First-principles data

cubic NaAg$_3$S$_2$ (Fd$\bar{3}$m), Ni$_{\mathrm{Ag}}$ center, 1 of 12 replaced / BLYP / total magnetic moment per cell: 1 μ_B / highest spin moment of any atom: 0.728 μ_B
rhombohedral Lu$_2$Te$_3$ (R$\bar{3}$), neutral Cu$_{\mathrm{i}}$ center, 30-atom host supercell / HSE06 hybrid DFT (remark: doubtful) / total magnetic moment per cell: 0.000 μ_B / highest spin moment of any atom: 0.000 μ_B
Bi2SSeI2, Te substituting for I (site 2 of 2) in a sheet, 1 in 12 / r2SCAN+D3(BJ) / total magnetic moment per cell: 1 μ_B / highest spin moment of any atom: 0.392 μ_B
Ba2P7Br (P21/m), neutral P vacancy (site 5 of 5), 40-atom cell / v2-sregTM / total magnetic moment per cell: 1.04 μ_B / highest spin moment of any atom: 0.152 μ_B
rhombohedral Ba$_2$BiTaO$_6$, Nb$_{\mathrm{Bi}}$ center, 1 of 4 replaced / AM05 / total magnetic moment per cell: 1.999 μ_B / highest spin moment of any atom: 1.175 μ_B
VOF2 (P21/c), N substituting for O, 1 in 8 / r2SCAN+D3(BJ) / total magnetic moment per cell: 7 μ_B / highest spin moment of any atom: 0.826 μ_B
wurtzite InP, Mo$_{\mathrm{In}}$ center, 1 of 18 replaced / vdW-DF2 / total magnetic moment per cell: 1.002 μ_B / highest spin moment of any atom: 0.662 μ_B
Ba3Ti2PbO9 (P-3m1), neutral Ba vacancy (site 2 of 2), 30-atom cell / DFT (PBEsol) (remark: doubtful: the cell isn't fully relaxed) / total magnetic moment per cell: 0.486 μ_B / highest spin moment of any atom: 0.071 μ_B